Calculated properties

MgSc2SnSi (Pmc21)
functional: GGA-PBEsol
density of states N(E) averaged over approximately EF ± 0.4 eV: 0.464 states/eV per atom
enthalpy of mixing ΔH_mix from the P4/mbm end members MgSc2Sn2 and MgSc2Si2: 32.15 meV/atom

Ba2Ir2SnSi (P4mm), Ge substituting for Sn, 1 in 4
functional: GGA-PBEsol
density of states N(E) averaged over approximately EF ± 0.4 eV: 0.597 states/eV per atom

Mg3ZnAl3 (P63/m)
functional: GGA-PBEsol
remark: doubtful
density of states N(E) averaged over approximately EF ± 0.4 eV: 0.376 states/eV per atom

MgSc4Ir2Cu (R-3m), neutral Ir vacancy, 32-atom supercell
functional: HISS
density of states N(E) averaged over approximately EF ± 0.4 eV: 0.478 states/eV per atom

La2Pt3AgSi4 (P-4m2)
functional: MS1
density of states N(E) averaged over approximately EF ± 0.4 eV: 0.411 states/eV per atom

Ti2CuAl3 (R-3m)
functional: r²SCAN
density of states N(E) averaged over approximately EF ± 0.4 eV: 0.801 states/eV per atom

Mg2Sc3Zr (P4/mmm)
functional: HSE
density of states N(E) averaged over approximately EF ± 0.4 eV: 0.719 states/eV per atom
isotropic shear modulus μ (Hill approximation): 38.60 GPa
Young's modulus (Voigt–Reuss–Hill average): 94.61 GPa
single-crystal elastic constant C11: 123.2 GPa
single-crystal elastic constant C12: 6.70 GPa
single-crystal elastic constant C13: 46.45 GPa

MnP-type palladium monosilicide (Pnma), Cu substituting for Pd, on 1 of 16 sublattice sites
functional: r²SCAN
density of states N(E) averaged over approximately EF ± 0.4 eV: 0.273 states/eV per atom

Mg2NbRh4In (P4/mmm), neutral Nb vacancy, 32-atom supercell
functional: HSE
density of states N(E) averaged over approximately EF ± 0.4 eV: 0.251 states/eV per atom

yuanjiangite (AuSn)
functional: HSEsol
density of states N(E) averaged over approximately EF ± 0.4 eV: 0.292 states/eV per atom

Ge2SiC (Pm), neutral C vacancy (site 1 of 3), 24-atom cell
functional: r²SCAN
density of states N(E) averaged over approximately EF ± 0.4 eV: 0.143 states/eV per atom

ordered Hf0.5Ti0.5Te2 (Imma)
functional: OFR2
density of states N(E) averaged over approximately EF ± 0.4 eV: 0.385 states/eV per atom

A15 Ta3Sn
functional: optB88-vdW
density of states N(E) averaged over approximately EF ± 0.4 eV: 1.043 states/eV per atom

Ta2Pt2SiGe (Pm)
functional: r2SCAN+SOC
density of states N(E) averaged over approximately EF ± 0.4 eV: 0.323 states/eV per atom
enthalpy of mixing ΔH_mix from the P21/m end members TaPtGe and TaPtSi: 8.560 meV/atom

fluorite urania, neutral Cu interstitial defect, 24-atom supercell
functional: LDA
remark: doubtful
density of states N(E) averaged over approximately EF ± 0.4 eV: 1.531 states/eV per atom
spin polarization near the Fermi level: 77.55 %

HfZrTiTe6 (P3m1), neutral Te vacancy (site 1 of 6), 36-atom supercell
functional: HSE06+D3(BJ)
density of states N(E) averaged over approximately EF ± 0.4 eV: 0.311 states/eV per atom

TaMn2S6 (C2/m)
functional: r2SCAN+rVV10
density of states N(E) averaged over approximately EF ± 0.4 eV: 0.414 states/eV per atom
spin polarization near the Fermi level: -24.45 %
highest spin magnetic moment among all atomic sites: 2.833 μ_B

Cr6SnSi (Pm-3)
functional: HSE
density of states N(E) averaged over approximately EF ± 0.4 eV: 0.528 states/eV per atom
enthalpy of mixing ΔH_mix from the Pm-3n end members Cr3Si and Cr3Sn: 19.44 meV/atom

WC-type niobium mononitride, Ge substituting for Nb, on 1 of 18 sublattice sites
functional: BEEF-vdW
density of states N(E) averaged over approximately EF ± 0.4 eV: 0.252 states/eV per atom

indium(I) selenide (C2/m)
functional: HSE03
density of states N(E) averaged over approximately EF ± 0.4 eV: 0.165 states/eV per atom

Mg2Ru2P (C2/m), neutral O interstitial defect, 30-atom supercell
functional: HSE
density of states N(E) averaged over approximately EF ± 0.4 eV: 0.251 states/eV per atom

Ta5MoIr6 (Cm), close pair
functional: HSE
density of states N(E) averaged over approximately EF ± 0.4 eV: 0.556 states/eV per atom

Sc10Ga3As3 (P-62m), Si substituting for Ga, 1 in 6
functional: r²SCAN
density of states N(E) averaged over approximately EF ± 0.4 eV: 0.634 states/eV per atom

Ni7Ru (P-6m2)
functional: r²SCAN
density of states N(E) averaged over approximately EF ± 0.4 eV: 1.263 states/eV per atom
spin polarization near the Fermi level: -66.09 %
highest spin magnetic moment among all atomic sites: 1.435 μ_B
enthalpy of mixing ΔH_mix with respect to pure P63/mmc ruthenium and P63/mmc nickel: 42.40 meV/atom

RhSn2 (I4/mcm), As substituting for Sn, on 1 of 16 sublattice sites
functional: GGA-PBEsol
density of states N(E) averaged over approximately EF ± 0.4 eV: 0.394 states/eV per atom

IrO2 (P42/mnm), Ca substituting for Ir, 1 in 8
functional: MS2
density of states N(E) averaged over approximately EF ± 0.4 eV: 0.524 states/eV per atom

TiPt2S2Se4 (P-3m1), neutral S vacancy, 36-atom supercell
functional: r²SCAN
density of states N(E) averaged over approximately EF ± 0.4 eV: 0.317 states/eV per atom

CuGaSn2O6 (R3), In substituting for Sn (site 2 of 2), 1 in 8
functional: r²SCAN
density of states N(E) averaged over approximately EF ± 0.4 eV: 0.564 states/eV per atom

Ti4AuZnC2 (P-6m2), N substituting for C, 1 in 8
functional: BEEF-vdW
density of states N(E) averaged over approximately EF ± 0.4 eV: 0.715 states/eV per atom

Ga5AlN3As3 (P31m), Sn substituting for As (next to 1 Al and 3 Ga), 1 in 9
functional: LDA
density of states N(E) averaged over approximately EF ± 0.4 eV: 0.192 states/eV per atom

PdNiSn4 (P21/c)
functional: HSE
density of states N(E) averaged over approximately EF ± 0.4 eV: 0.289 states/eV per atom

vanadium (Im-3m), substitutional Pd, on 1 of 32 sublattice sites
functional: r2SCAN+D3(BJ)-ATM
density of states N(E) averaged over approximately EF ± 0.4 eV: 1.428 states/eV per atom